Computed values

DFT (r2SCAN) run on CsLiTl2F6 in F-43m finished: calculated band gap = 3.63 eV
DFT (r2SCAN) run on CoBeB in Ima2 finished: calculated band gap = 0.00 eV
DFT-PBE run on Ti4NH3 in Pm-3m finished: calculated band gap = 0.00 eV
HSEsol run on tetragonal Cs4Sb2I3Cl9 in P4/nmm, tetragonal finished: calculated band gap = 0.77 eV
hybrid DFT (HSE06) run on SrB2O4 in C2/c finished: calculated band gap = 6.83 eV
HSE06 with spin-orbit coupling run on rhombohedral SnCdS2 in R-3m, rhombohedral finished: calculated band gap = 0.82 eV
DFT-PBE run on cubic NiAgF3 in Pm-3m, cubic finished: calculated band gap = 0.68 eV
hybrid DFT (HSE06) run on monoclinic Ag3CsS2 in C2/m, monoclinic finished: calculated band gap = 1.32 eV
hybrid DFT (HSE06) run on tetragonal Cs2TeCl4F2 in I4/mmm, tetragonal finished: calculated band gap = 3.43 eV
r²SCAN+rVV10 run on Li2Ba3C6S4 in R-3m finished: calculated band gap = 0.17 eV
GW (G0W0 from r²SCAN) run on hexagonal CoI3O9 in P63, hexagonal, start: r²SCAN finished: calculated band gap = 3.06 eV
GW (G0W0 from r²SCAN) run on perovskite HfSrS3, start: r²SCAN finished: calculated band gap = 2.67 eV
hybrid DFT (HSE06) run on RbNa5As2 in P3m1 finished: calculated band gap = 0.43 eV
hybrid DFT (HSE06) run on tetragonal AlNaSiO4 in I-4, tetragonal finished: calculated band gap = 6.78 eV
DFT (r2SCAN) run on monoclinic CuBrCl in Cm, monoclinic finished: calculated band gap = 0.88 eV
hybrid DFT (HSE06) run on FeSbO4 in P21/c finished: calculated band gap = 3.42 eV